Computed values

At the TASK level, a Si dangling bond (backed by two Si and one O) near the interface of SiO2 on Si(001) under 1.5% biaxial compression (0.8 Å into the Si from interface 2) (remark: one site in one model; one charge is only metastable; the same calculation in HSE06 failed its lab check) shows a transition level above valence band of Si (0/-1) of 1.08 eV.